1. tetragonal Al3Zr in I4/mmm, freestanding [110]-oriented nanowire, 0.79 nm in diameter,, D0₂₃ structure, 16 atoms per repeat unit, composition Al12Zr4: r2SCAN (remark: magnetic here, unlike the bulk, perhaps spuriously) mean bond-length relaxation (d_relaxed − d_ideal)/d_ideal from the ideal cut -1.7 %, maximum internuclear distance across the wire 6.1 Å